Calculated properties

According to r2SCAN + spin-orbit coupling, K₃CdIn₃Br₈ (space group R3̄m, rhombohedral) has a valence spin splitting of 0.00 meV, a valence spin splitting coefficient α of 0.00 eV Å, a conduction spin splitting of 0.00 meV and a conduction spin splitting coefficient α of 0.00 eV Å.